DFT-r2SCAN run on LiNbMoO6 (Pc) finished: formation energy from the elements = -2.45 eV/atom
HSE06+D3 run on CaMgAsI (P3m1) finished: computed band gap = 2.71 eV
r²SCAN+rVV10 run on CaMgInP2 (R-3m) finished: mean atomic volume = 23.0 Å³/atom
DFT-r2SCAN run on Si2B3O4N3 (Cm) finished: formation energy from the elements = -2.16 eV/atom
DFT-r2SCAN run on ScCuZnAl (F-43m) finished: mean atomic volume = 15.2 Å³/atom
r²SCAN+rVV10 run on TlSe-type thallium indium selenide finished: electron density-of-states effective mass = 0.43 mₑ, smallest principal value of the conduction-band effective mass tensor = 0.41 mₑ, electron effective mass in the heaviest direction = 0.45 mₑ, splitting between the lowest and next conduction bands at the conduction band minimum = 1.70 eV, DOS effective mass md* for holes = 0.59 mₑ, mh* along the lightest direction = 0.36 mₑ
a learned potential, harmonic, on a structure that the potential relaxed and DFT didn't run on hafnium trihydride (HfH3) (Pm-3n) finished: lowest Γ-point optical phonon frequency from a machine-learned potential (negative if imaginary) = 149 1/cm, MLIP highest zone-center phonon frequency without the non-analytical correction = 1456 1/cm, lowest vibrational wavenumber among modes that double the unit cell (machine-learned force field, negative when imaginary) = -53 1/cm, MLIP minimum phonon frequency ω_min (negative if imaginary, otherwise 0) = -53 1/cm, MLIP maximum phonon frequency = 1456 1/cm
r²SCAN+rVV10 run on NaLiI2 (Pna21) finished: mean atomic volume = 37.2 Å³/atom
DFT-PBEsol run on silicon monophosphide (SiP) (Fm-3m) finished: calculated density = 3.28 g/cm3, DOS at the Fermi level = 0.28 per eV per atom; vs experiment: SiP (Cmc21): density = 2.4 g/cm³ (powder)
DFT-PBEsol run on Sr2Zn2Br (P6_3/mmc) finished: calculated density = 4.54 g/cm3, DOS at the Fermi level = 0.48 per eV per atom
r²SCAN+rVV10 run on SnSb2Te (R-3m), spin polarization neglected finished: formation energy from the elements = -0.05 eV/atom
DFT-r2SCAN run on KSb2(PO4)(SO4)2 (P-1) finished: static dielectric constant ε0 = 14.3
DFT-r2SCAN run on Mg2AuGa (Fm-3m) finished: calculated density = 7.32 g/cm3, E_compound − E_competing phases = 49 meV per atom, cohesive energy (E_coh) = 2.78 eV/atom, DOS at the Fermi level = 0.31 per eV per atom
DFT-r2SCAN run on SrCa2SnS4 (R-3m) finished: mean atomic volume = 24.8 Å³/atom
DFT-r2SCAN run on Hf2TcIr (Amm2) finished: mean atomic volume = 17.8 Å³/atom
r²SCAN+rVV10 run on bismuth oxide fluoride (BiOF) (Pnma) finished: computed band gap = 3.85 eV; vs experiment: BiOF (P4/nmm): band gap = 3.64 eV
DFT-r2SCAN run on AgScO (P4/nmm) finished: formation energy from the elements = -2.10 eV/atom
r²SCAN+rVV10 run on Cs2NaAl3F12 (R-3m) (remark: without LO-TO splitting) finished: highest Γ-point phonon frequency = 693 1/cm
PBEsol, for the best-conducting or the mean polarisation run on Mg2PdAg (Fm-3m), wavelength: 633, thickness: 10 (remark: above a zero of ε1 at 7.45 eV that is too damped to count) finished: lowest plasmon excitation energy (polarization-averaged or polarized along the best-conducting direction) = 13.37 eV
DFT-r2SCAN run on ThTiO4 (P21/c) finished: static dielectric constant ε0 = 37.0
DFT-r2SCAN run on lithium hexafluoroantimonate(V) (LiSbF6) (R-3) finished: optical permittivity ε_opt = 2.03, lowest zone-centre optical mode frequency = 103 1/cm, highest phonon frequency at Γ with the non-analytical term correction = 700 1/cm
r²SCAN+U run on Li3CrO4 (P2/c) finished: magnetization M = 0.12 μB per atom
DFT-r2SCAN run on Zr5Pb3P (P6_3/mcm) finished: formation energy from the elements = -0.72 eV/atom
r²SCAN+D4 run on antimony sulfide iodide (SbSI) (P3m1), gap: own, wavelength: 589, thickness: 500 finished: optical birefringence at 589 nm = 0.753